formula & space group & system & method & remark & result & measured \\
\hline
Bi₄Ge₃O₁₂ & I4/mmm & - & rev-vdW-DF2 & - & hole effective mass (harmonic mean over directions) 1.304 m_e & - \\
C₁₀H₁₅N₃O₈ & P1 & at 4 GPa & r2SCAN+D3(BJ) & doubtful & hole effective mass (harmonic mean over directions) 4.487 m_e & - \\
MgAlInGeO₆ & R3 & on the lattice of MgAlInSnO6 & MVS & - & hole effective mass (harmonic mean over directions) 2.096 m_e & - \\
ZrPtS₄ & P2/m & +0.5% uniaxial strain along [001] & r2SCAN+D3(BJ) & doubtful & hole effective mass (harmonic mean over directions) 0.657 m_e & - \\
BaGaBO₄ & Pnma & on the lattice of PbGaBO4 & PBEsol & doubtful & hole effective mass (harmonic mean over directions) 2.329 m_e & - \\
ordered AlCl₀.₅Br₂.₅ & Pm & - & PBEsol+D3(BJ) & - & hole effective mass (harmonic mean over directions) 2.507 m_e & - \\
YAgSe₂ & C2/m & +1.5% biaxial strain in the (100) plane & PBEsol & - & hole effective mass (harmonic mean over directions) 0.341 m_e; strain-induced change in total energy 2.593 meV atom⁻¹; mean in-plane stress (negative in compression) 1.235 GPa & - \\
TiSnPt₂S₈ & C2/m & +1.6% uniaxial strain along [001], other dimensions held & PBEsol & doubtful & hole effective mass (harmonic mean over directions) 0.611 m_e & - \\
CaMgSn2P4 & I-4 & - & EV93 & - & hole effective mass (harmonic mean over directions) 0.535 m_e & - \\
Pb5SnS3Te3 & P3m1 & - & r2SCAN & - & hole effective mass (harmonic mean over directions) 0.170 m_e; median optical excitation energy 2.478 eV & - \\
K3Na2AuO2Te & P-4m2 & -2% biaxial strain in the (001) plane & HLE17 & - & hole effective mass (harmonic mean over directions) 1.290 m_e & - \\
GaNbO₄ & Pnc2 & - & mBEEF & doubtful & hole effective mass (harmonic mean over directions) 2.473 m_e & - \\
C₆H₆N₄O₂ & P1̄ & -2% biaxial strain in the (100) plane & rVV10 & doubtful & hole effective mass (harmonic mean over directions) 4.050 m_e & - \\
SiCl₄ & I4̄3m & - & MN15-L & - & hole effective mass (harmonic mean over directions) 2.743 m_e & - \\
Si₂H₂Cl₄ & P2₁/c & - & PBEsol+D3 & doubtful & hole effective mass (harmonic mean over directions) 2.071 m_e & - \\
K₂SnAs₂ & Ibam & +0.8% uniaxial strain along [010] & PBEsol & - & hole effective mass (harmonic mean over directions) 1.261 m_e; strain-induced change in total energy 0.143 meV atom⁻¹; uniaxial stress (+ tensile, − compressive) 0.178 GPa & - \\
Cu₂MoO₄ & Fd3̄m & - & HSE06 & doubtful & hole effective mass (harmonic mean over directions) 2.054 m_e & - \\
Sb₆MoO₁₂ & R3̄ & - & MS-B86bl & doubtful & hole effective mass (harmonic mean over directions) 1.272 m_e & - \\
KNaSe & P4/nmm & - & MS2 & doubtful & hole effective mass (harmonic mean over directions) 1.475 m_e & - \\
C₃H₆N₈ & P1̄ & at 1.5 GPa & LDA & doubtful & hole effective mass (harmonic mean over directions) 2.992 m_e & - \\
C₉H₆AuClN₃PS₃ & P1̄ & at 2 GPa & r2SCAN+D4 & - & hole effective mass (harmonic mean over directions) 1.593 m_e & - \\
Ge₃Bi₂Te₆ & R3̄m & - & r2SCAN & - & hole effective mass (harmonic mean over directions) 0.112 m_e & - \\
CI₄ & I4̄2m & - & LDA & doubtful: it relaxed to a cell whose proportions differ from the given one's by over 8% & hole effective mass (harmonic mean over directions) 0.668 m_e & - \\
Ba3SnO5 & P-43m & - & LDA & doubtful & hole effective mass (harmonic mean over directions) 1.010 m_e & - \\
CdCr2TiO6 & R3 & - & PBEsol & - & hole effective mass (harmonic mean over directions) 1.897 m_e; Voigt–Reuss–Hill shear modulus 78.41 GPa; aggregate Young's modulus Y (VRH) 208.2 GPa; C11 333.9 GPa; C12 174.7 GPa; C13 144.3 GPa & - \\
Li₂CN₂ & I4/mmm & -0.5% biaxial strain in the (001) plane & LDA & - & hole effective mass (harmonic mean over directions) 1.033 m_e; strain-induced change in total energy 0.301 meV atom⁻¹; mean in-plane stress (negative in compression) -0.381 GPa & - \\
Li₂In₂Te₃S & C2 & - & PBEsol & - & hole effective mass (harmonic mean over directions) 0.334 m_e & - \\
Rb₂H₄AsPO₈ & C2 & - & r2SCAN & doubtful & hole effective mass (harmonic mean over directions) 6.088 m_e & - \\
In₂GaSe₂S & P3m1 & at 0.5 GPa & HLE17 & - & hole effective mass (harmonic mean over directions) 0.411 m_e & - \\
C₄H₆O₂ & P2₁/c & at 3 GPa & r2SCAN+D3(BJ) & - & hole effective mass (harmonic mean over directions) 3.308 m_e & - \\
AgBC₄N₄ & P4̄3m & at 6 GPa & TASK & doubtful & hole effective mass (harmonic mean over directions) 3.384 m_e & - \\
CdS & R3m & +1.5% uniaxial strain along [1-100] & LDA & - & hole effective mass (harmonic mean over directions) 0.332 m_e; strain-induced change in total energy 0.842 meV atom⁻¹; uniaxial stress (+ tensile, − compressive) 0.778 GPa & unstrained CdS (P63mc): hole mass = 0.8 m_e (300 K) \\